Calculated properties

When C on N's site next to a vacancy of N in β-Si3N4 (P63/m) (on the N site with 3 Si neighbours at a mean 1.73 Å and the N site with 3 Si neighbours at a mean 1.74 Å, net spin 1 μB at charge -1 and 0 μB at charge -2, in a metastable form at charge -2) is calculated with HISS + one-dimensional multiphonon theory with HSE06 coupling (remark: the pair isn't bound at some charges; depends on where the coupling is taken; such values missed their lab check badly, and real capture can be far faster), the σ<sub>n</sub> (direct multiphonon, 300 K, q = -1) is 6.2e-20 cm².

When a vacancy of O next to a vacancy of O in HfZrO4 (Pc) (on the O site with 2 Hf + 2 Zr neighbours at a mean 2.19 Å and the O site with 2 Hf + 2 Zr neighbours at a mean 2.19 Å, net spin 1 μB at charge -1 and 0 μB at charge -2, in a metastable form at charge -2) is calculated with HSE06 + one-dimensional multiphonon theory (remark: one charge is never the lowest (negative U); such values missed their lab check badly, and real capture can be far faster), the σ<sub>n</sub> (direct multiphonon, 300 K, q = -1) is 5.3e-17 cm², the σ<sub>n</sub> (direct multiphonon, 150 K, q = -1) is 1.8e-17 cm², the σ<sub>n</sub> (direct multiphonon, 450 K, q = -1) is 8.2e-17 cm², the direct multiphonon electron capture coefficient at room temperature for the defect in charge state -1 is 4.6e-10 cm³/s and the activation energy of the electron capture cross-section near 300 K, charge state -1 is 0.03 eV.

When Bi incorporated on the Y sublattice (Bi<sub>Y</sub>) in C-type yttrium oxide (Y site in a shell of 6 O, mean radius 2.28 Å, charge states +1 and 0 with net moments of 1 μB and 0 μB respectively) is calculated with DD-r²SCAN + one-dimensional multiphonon theory with HSE06 coupling (remark: one charge is never the lowest (negative U); the host also self-traps holes; such values missed their lab check badly, and real capture can be far faster), the hole-capture cross section of the 0 charge state at room temperature, direct multiphonon process is 1.1e-19 cm².

We ran r²SCAN + one-dimensional multiphonon theory with HSE06 coupling on a vacancy–Sn defect pair (V<sub>In</sub>–Sn<sub>Ga</sub>) in IGZO (InGaZnO<sub>4</sub>) (No. 10) (cation-ordered structure, In site coordinated by 6 O, average distance 2.19 Å, total magnetic moment 2 μB for q = 0 and 1 μB for q = -1) (remark: one charge is never the lowest (negative U); the same atoms are lower as another defect; from an extrapolated curve; near or past the s-wave limit, so it only shows fast capture; such values missed their lab check badly, and real capture can be far faster) and found that its hole-capture cross section of the -1 charge state at room temperature, direct multiphonon process is 2.4e-14 cm².

We ran r²SCAN + one-dimensional multiphonon theory with HSE06 coupling on Fe on Ga's site next to Sn on Ga's site in wurtzite GaN (P63mc) (net spin 5 μB at charge +1 and 4 μB at charge 0, in a metastable form at charge 0) (remark: other routes probably dominate; such values missed their lab check badly, and real capture can be far faster) and found that its σ<sub>n</sub> (direct multiphonon, 300 K, q = +1) is 2.4e-15 cm².

When N on O's site next to a vacancy of Zn in wurtzite ZnO (P63mc) (net spin 2 μB at charge -1 and 1 μB at charge -2) is calculated with r²SCAN + one-dimensional multiphonon theory with HSE06 coupling (remark: one charge is never the lowest (negative U); from an extrapolated curve; other routes probably dominate; depends on where the coupling is taken; such values missed their lab check badly, and real capture can be far faster), the hole-capture cross section of the -2 charge state at room temperature, direct multiphonon process is 6.9e-16 cm².

When Pt on Si's site next to Sb on Si's site in diamond cubic Si (Fd-3m) (net spin 1 μB at charge 0 and 0 μB at charge -1) is calculated with r²SCAN + one-dimensional multiphonon theory with HSE06 coupling (remark: the spin is unsure; the carrier changes its orbital on the way; such values missed their lab check badly, and real capture can be far faster), the σ<sub>n</sub> (direct multiphonon, 300 K, q = 0) is 2.1e-15 cm².

We ran DD-r²SCAN + one-dimensional multiphonon theory with HSE06 coupling on a Se-on-Zn antisite (Se<sub>Zn</sub>) in sphalerite zinc selenide (net magnetization 0 μB (q = +2), 1 μB (q = +1)) (remark: a lower electronic state was found; the carrier changes its orbital on the way; from an extrapolated curve; other routes probably dominate; such values missed their lab check badly, and real capture can be far faster) and found that its σ<sub>n</sub> (direct multiphonon, 300 K, q = +2) is 3.4e-22 cm².

We ran HSE06 + one-dimensional multiphonon theory on a H–vacancy defect pair (H<sub>i</sub>–V<sub>C</sub>) in 4H-silicon carbide (at the k site of the C sublattice, magnetization 1 μB (charge state +2) and 0 μB (charge state +1), metastable geometry in charge state +2) (remark: one charge is never the lowest (negative U); such values missed their lab check badly, and real capture can be far faster) and found that its hole-capture cross section of the +1 charge state at room temperature, direct multiphonon process is 2.7e-17 cm², its hole-capture cross section of the +1 charge state at 150 K, direct multiphonon process is 5.2e-18 cm², its hole-capture cross section of the +1 charge state at 450 K, direct multiphonon process is 5.3e-17 cm², its nonradiative hole capture coefficient at room temperature, direct multiphonon emission, for a centre initially in charge state +1 is 2.5e-10 cm³/s and its thermal activation energy of σ<sub>p</sub> near 300 K, hole capture by the defect in charge state +1 is 0.05 eV.

When a Na–Ge defect pair (Na<sub>i</sub>–Ge<sub>Si</sub>) in α-quartz silica (No. 154) (μ<sub>tot</sub>(q = +1) = 0 μB, μ<sub>tot</sub>(q = 0) = 1 μB, q = 0 in a metastable atomic configuration) is calculated with r²SCAN + one-dimensional multiphonon theory with HSE06 coupling (remark: one charge is never the lowest (negative U); such values missed their lab check badly, and real capture can be far faster), the hole-capture cross section of the 0 charge state at room temperature, direct multiphonon process is 3e-24 cm².

When Te incorporated on the O sublattice (Te<sub>O</sub>) in corundum (alumina) (net magnetization 1 μB (q = -1), 0 μB (q = -2)) is calculated with HISS + one-dimensional multiphonon theory with HSE06 coupling (remark: one charge is never the lowest (negative U); such values missed their lab check badly, and real capture can be far faster), the σ<sub>n</sub> (direct multiphonon, 300 K, q = -1) is 4e-17 cm².

When As incorporated on the Zr sublattice (As<sub>Zr</sub>) in monoclinic zirconia (net magnetization 1 μB (q = -2), 0 μB (q = -3)) is calculated with HISS + one-dimensional multiphonon theory with HSE06 coupling (remark: one charge is never the lowest (negative U); the same atoms are lower as another defect; a lower electronic state was found; such values missed their lab check badly, and real capture can be far faster), the σ<sub>n</sub> (direct multiphonon, 300 K, q = -2) is 2.3e-19 cm².